With revPBE+D3(BJ), we obtain for S-site Se (SeS) (site 2 of 3) in wittichenite Cu<sub>3</sub>BiS<sub>3</sub> (1 in 12) (remark: doubtful: it includes the strain energy of another functional's geometry) a ΔE<sub>sub</sub> of 0.46 eV.
Calculations on Sn-site Bi (BiSn) in cobalt distannide [I4/mcm] (1 in 16) with PBEsol yield a ΔE<sub>sub</sub> of 0.74 eV.
With PBEsol, we obtain for F substituting for O in beta-cristobalite SiO2 [I-42d] (1 in 16) a ΔE<sub>sub</sub> of 3.82 eV.
With vdW-DF-cx, we obtain for Sn-site Bi (BiSn) in ordered Ge<sub>1.5</sub>Sn<sub>1.5</sub>N<sub>4</sub> [R-3m] (1 in 6) (remark: doubtful: it includes the strain energy of another functional's geometry) a ΔE<sub>sub</sub> of 2.91 eV.
Calculations on Sb-site Cd (CdSb) (site 1 of 3) in a sheet of BiSb<sub>3</sub>Se<sub>6</sub> (1 in 6) with r2SCAN (remark: doubtful) yield a ΔE<sub>sub</sub> of -0.34 eV.
Calculations on Si-site Al (AlSi) (site 3 of 4) in ordered Sn<sub>0.1</sub>Si<sub>0.4</sub>Ge<sub>0.5</sub> [Cm] (1 in 12) with MACE-MPA-0 (machine-learned potential) yield a ΔE<sub>sub</sub> of 0.03 eV.
With LDA, we obtain for Co-site Fe (FeCo) in Co<sub>2</sub>Pd [P-3m1] (1 in 18) a ΔE<sub>sub</sub> of -0.01 eV.
Calculations on Bi substituting for Cd (site 2 of 2) in CdTe [C2] (under -1.5% of biaxial strain in the (10-10) plane, 1 in 12) with rVV10 (remark: doubtful: it includes the strain energy of another functional's geometry) yield a ΔE<sub>sub</sub> of 1.05 eV.
Calculations on Fe substituting for Co (site 1 of 3) in RuCo5Al6 [P4/mmm] (1 in 10) with PBE yield a ΔE<sub>sub</sub> of 0.48 eV.
With PET-OMAD-S (machine-learned potential), we obtain for As-site Si (SiAs) in KCu<sub>4</sub>As<sub>2</sub> [R-3m] (1 in 8) a ΔE<sub>sub</sub> of 0.50 eV.
With r2SCAN+SOC, we obtain for Si-site Al (AlSi) in WSiC<sub>2</sub> [R3m] (1 in 7) (remark: doubtful: it includes the strain energy of another functional's geometry) a ΔE<sub>sub</sub> of -0.23 eV.
Calculations on Se-site Sb (SbSe) in ordered W<sub>0.5</sub>Mo<sub>0.5</sub>S<sub>1.5</sub>Se<sub>0.5</sub> [R3m] (under -1.5% of biaxial strain in the (0001) plane (on the ordered crystal's own axes), 1 in 4) with rSCAN (remark: doubtful: it includes the strain energy of another functional's geometry) yield a ΔE<sub>sub</sub> of 2.36 eV.
With SevenNet-l3i5 (machine-learned potential), we obtain for Si-site In (InSi) in α-Ti<sub>3</sub>C<sub>2</sub>Si (1 in 8) a ΔE<sub>sub</sub> of 0.98 eV.
Calculations on Se substituting for I in InVP2I2 [P-6m2] (1 in 8) with LDA yield a ΔE<sub>sub</sub> of 0.68 eV.
Calculations on Si-site Ga (GaSi) (site 2 of 4) in TiPt<sub>3</sub>Si<sub>4</sub> [Pm] (1 in 16) with r2SCAN+SOC (remark: doubtful: it includes the strain energy of another functional's geometry) yield a ΔE<sub>sub</sub> of -0.08 eV.
Calculations on Mg-site La (LaMg) (site 1 of 2) in ordered Mg<sub>0.5</sub>Zn<sub>0.5</sub>O [R3m] (1 in 8) with PBE (remark: doubtful: it includes the strain energy of another functional's geometry) yield a ΔE<sub>sub</sub> of 0.36 eV.